Calculated properties

Calculations on the Au<sub>Si</sub>-Ga<sub>Si</sub> associate in Si (charge -1, spin 1/2, about Cs symmetry, nucleus: Si with 4 Si at 2.32 to 2.36 Å, 4.69 Å from the atom with the most spin, mean of 2 alike) with PBEsol on HSE06 geometries (remark: the isotropic part lacks core polarization) yield a ²⁹Si isotropic hyperfine coupling constant of -13.9 MHz and an anisotropic part b of the silicon-29 hyperfine interaction (where A∥ = a + 2b) of -2.30 MHz.
With PBEsol on HSE06 geometries, we obtain for a Mn<sub>Si</sub> center in sinoite (Si<sub>2</sub>N<sub>2</sub>O) (charge +1, spin 1, about C1 symmetry, nucleus: Si with 1 O at 1.61 Å and 3 N at 1.71 to 1.77 Å, 3.07 Å from the atom with the most spin, mean of 2 alike) (remark: the isotropic part lacks core polarization) a ²⁹Si isotropic hyperfine coupling constant of -10.7 MHz and an anisotropic part b of the silicon-29 hyperfine interaction (where A∥ = a + 2b) of -1.24 MHz.
With PBEsol on HSE06 geometries, we obtain for a Sn<sub>Hf</sub> center in hafnon (HfSiO<sub>4</sub>) (charge -1, spin 1/2, about D2d symmetry, nucleus: Si with 4 O at 1.61 to 1.63 Å, 3.02 Å from the atom with the most spin, mean of 2 alike) (remark: this charge is never the stable one; the isotropic part lacks core polarization) a ²⁹Si isotropic hyperfine coupling constant of 2.30 MHz and an anisotropic part b of the silicon-29 hyperfine interaction (where A∥ = a + 2b) of -0.78 MHz.
With PBEsol on HSE06 geometries, we obtain for the Be<sub>Si</sub>-F<sub>C</sub> associate in 4H-SiC (4H polytype, charge 0, spin 1/2, on the hexagonal site of Si and the quasi-cubic site of C, about C1 symmetry, nucleus: Si with 3 C at 1.83 to 1.85 Å and 1 F at 1.85 Å, 3.45 Å from the atom with the most spin) (remark: this charge is never the stable one; the isotropic part lacks core polarization) a ²⁹Si isotropic hyperfine coupling constant of -11.0 MHz and an anisotropic part b of the silicon-29 hyperfine interaction (where A∥ = a + 2b) of -7.08 MHz.
Calculations on Si on Al's site next to Y on Al's site in α-Al2O3 (R-3c) (charge 0, spin 1/2, about C3 symmetry, nucleus: Si with 3 O at 1.71 Å, part of the defect and with the most spin) with DD-PBE0 on HSE06 geometries (remark: this charge is never the stable one; the isotropic part lacks core polarization) yield a ²⁹Si isotropic hyperfine coupling constant of -1898 MHz and an anisotropic part b of the silicon-29 hyperfine interaction (where A∥ = a + 2b) of -51.7 MHz.
Calculations on a Sc<sub>Si</sub> center in β-Si<sub>3</sub>N<sub>4</sub> (P6<sub>3</sub>/m) (charge 0, spin 1/2, about Cs symmetry, nucleus: Si with 4 N at 1.66 to 1.77 Å, 3.61 Å from the atom with the most spin, mean of 2 alike) with r2SCAN on HSE06 geometries (remark: the isotropic part lacks core polarization) yield a ²⁹Si isotropic hyperfine coupling constant of 4.53 MHz and an anisotropic part b of the silicon-29 hyperfine interaction (where A∥ = a + 2b) of -0.27 MHz.
Calculations on Si on Hf's site next to interstitial O in HfZrO4 (Pc) (polar orthorhombic phase, Hf and Zr in alternate (001) planes, charge +1, spin 1/2, about C1 symmetry, nucleus: Si with 6 O at 1.73 to 1.88 Å, part of the defect, 1.83 Å from the atom with the most spin) with hybrid DFT (HSE06) (remark: this charge is never the stable one; the isotropic part lacks core polarization) yield a ²⁹Si isotropic hyperfine coupling constant of 15.6 MHz and an anisotropic part b of the silicon-29 hyperfine interaction (where A∥ = a + 2b) of -0.61 MHz.
With r2SCAN on HSE06 geometries, we obtain for an Al<sub>Si</sub> center in zircon-type ZrSiO<sub>4</sub> (charge 0, spin 1/2, about Cs symmetry, nucleus: Si with 4 O at 1.62 to 1.63 Å, 3.3 Å from the atom with the most spin) (remark: a lower, rearranged state exists; the isotropic part lacks core polarization) a ²⁹Si isotropic hyperfine coupling constant of 2.95 MHz and an anisotropic part b of the silicon-29 hyperfine interaction (where A∥ = a + 2b) of -0.27 MHz.